Computed values

When a Zn atom (bonded to 4 O; 3.81 Å from the defect) at an O vacancy (charge 0; the missing O was bonded to 4 Zn; nearest metals Zn at 1.6 Å, Zn at 1.7 Å, Zn at 1.8 Å, Zn at 1.8 Å and Ga at 3.5 Å) in amorphous In-Ga-Zn oxide (In:Ga:Zn = 1:1:4) is calculated with LAK on r2SCAN geometries (remark: such values missed their lab check; a learned potential made the glass), the quadrupole coupling C_Q of ⁶⁷Zn is -30.1 MHz.
When a Zn atom (bonded to 4 O; 3.59 Å from the defect) at an O vacancy (charge 0; the missing O was bonded to 3 In and 1 Zn; nearest metals In at 1.2 Å, In at 2.2 Å, In at 2.4 Å, Zn at 2.6 Å and In at 3.6 Å) in amorphous In-Zn oxide (In:Zn = 2:1) is calculated with HSE06 on r2SCAN geometries (remark: such values missed their lab check; a learned potential made the glass; it may ionize in a larger cell), the quadrupole coupling C_Q of ⁶⁷Zn is 22.5 MHz.
We ran LAK on r2SCAN geometries on a Zn atom (bonded to 4 O; 3.13 Å from the defect) at an O vacancy (charge +2; the missing O was bonded to 2 Ga and 2 Zn; nearest metals Zn at 2.1 Å, Ga at 2.2 Å, Ga at 2.5 Å, Zn at 2.6 Å and Zn at 3.1 Å) in amorphous gallium-zinc oxide (1:2 Ga:Zn) (remark: such values missed their lab check; a learned potential made the glass; includes a lasting rearrangement of the glass) and found that its quadrupole coupling C_Q of ⁶⁷Zn is 23.9 MHz.
We ran r2SCAN on a Zn atom (bonded to 4 O; 3.32 Å from the defect) at interstitial H (charge -1; as H on metal; nearest metals Zn at 1.6 Å, Zn at 1.8 Å, Ga at 3.1 Å, Ga at 3.1 Å and Zn at 3.3 Å) in amorphous gallium-zinc oxide (1:1 Ga:Zn) (remark: such values missed their lab check; a learned potential made the glass; usually not the lowest form at this charge) and found that its quadrupole coupling C_Q of ⁶⁷Zn is -21.4 MHz and its field-gradient asymmetry η is 0.54.
When a Zn atom (bonded to 4 O; 2.75 Å from the defect) at interstitial H (charge -1; as a hydroxyl; nearest metals In at 2.5 Å, Zn at 2.7 Å, Zn at 2.7 Å, In at 3.6 Å and Ga at 3.6 Å) in amorphous InGaZnO4 of low density (4.75 g/cm³) is calculated with HSE06 on r2SCAN geometries (remark: such values missed their lab check; a learned potential made the glass; metals trap two of the electrons, and in HSE06 such forms are almost never as stable as charge +1), the quadrupole coupling C_Q of ⁶⁷Zn is 35.7 MHz.
When a Zn atom (bonded to 4 O; 2.75 Å from the defect) at an O vacancy (charge +2; the missing O was bonded to 1 In and 3 Zn; nearest metals Zn at 2.4 Å, Zn at 2.5 Å, Zn at 2.7 Å, Zn at 3.1 Å and In at 3.1 Å) in amorphous indium-zinc oxide (1:5 In:Zn) is calculated with HSE06 on r2SCAN geometries (remark: such values missed their lab check; a learned potential made the glass; includes a lasting rearrangement of the glass; the sign means little, as η is near 1), the quadrupole coupling C_Q of ⁶⁷Zn is -33.3 MHz.
We ran LAK on r2SCAN geometries on a Zn atom (bonded to 4 O; 3.53 Å from the defect) at two interstitial H from a split H2 (charge 0; as one H on metal and a hydroxyl; the metals nearest to either H are Zn at 1.6 Å, Zn at 1.7 Å, Zn at 2.5 Å, Zn at 2.5 Å and In at 2.7 Å) in amorphous indium-zinc oxide (1:3 In:Zn) (remark: such values missed their lab check; a learned potential made the glass; includes a lasting rearrangement of the glass) and found that its quadrupole coupling C_Q of ⁶⁷Zn is -19.1 MHz.
We ran LAK on r2SCAN geometries on a Zn atom (bonded to 4 O; 3.52 Å from the defect) at an O vacancy with one H 2.2 Å away (charge -1; as H on metal; the missing O was bonded to 2 In and 2 Ga; the metals nearest to the vacant site are In at 1.5 Å, Zn at 1.7 Å, In at 2.3 Å, Ga at 2.8 Å and Ga at 3.7 Å) in amorphous In-Ga-Zn oxide (In:Ga:Zn = 4:2:3) (remark: such values missed their lab check; a learned potential made the glass; metals trap two of the electrons, and in HSE06 such forms are almost never as stable as charge +1) and found that its quadrupole coupling C_Q of ⁶⁷Zn is -22.1 MHz.
When a Zn atom (bonded to 5 O; 3.12 Å from the defect) at an O vacancy (charge 0; the missing O was bonded to 4 Zn; nearest metals Zn at 1.6 Å, Zn at 1.7 Å, Zn at 1.9 Å, Zn at 2.4 Å and Zn at 3.1 Å) in amorphous gallium-zinc oxide (1:5 Ga:Zn) is calculated with HSE06 on r2SCAN geometries (remark: such values missed their lab check; a learned potential made the glass), the quadrupole coupling C_Q of ⁶⁷Zn is -15.3 MHz.
We ran r2SCAN on a Zn atom (bonded to 4 O; 3.45 Å from the defect) at an O vacancy (charge 0; the missing O was bonded to 1 In and 3 Zn; nearest metals Zn at 1.6 Å, In at 1.6 Å, Zn at 2.2 Å, Zn at 2.8 Å and In at 3.3 Å) in amorphous In-Zn oxide (In:Zn = 1:2) (remark: such values missed their lab check; a learned potential made the glass; it may ionize in a larger cell; the sign means little, as η is near 1) and found that its quadrupole coupling C_Q of ⁶⁷Zn is -9.9 MHz and its field-gradient asymmetry η is 0.92.
We ran HSE06 on r2SCAN geometries on a Zn atom (bonded to 4 O at 1.92 to 2.09 Å) in amorphous In-Zn oxide (In:Zn = 1:1) (defect-free, quenched sample 7) (remark: such values missed their lab check; a learned potential made the glass; the sign means little, as η is near 1) and found that its quadrupole coupling C_Q of ⁶⁷Zn is -23.4 MHz.
When a Zn atom (bonded to 4 O; 3.28 Å from the defect) at interstitial H (charge -1; as H on metal; nearest metals Ga at 1.7 Å, In at 1.9 Å, Ga at 2.8 Å, Ga at 3.0 Å and Ga at 3.0 Å) in amorphous oxide with a metal composition of In:Ga:Zn = 2:3:1 is calculated with HSE06 on r2SCAN geometries (remark: such values missed their lab check; a learned potential made the glass; usually not the lowest form at this charge; the sign means little, as η is near 1), the quadrupole coupling C_Q of ⁶⁷Zn is -20.7 MHz.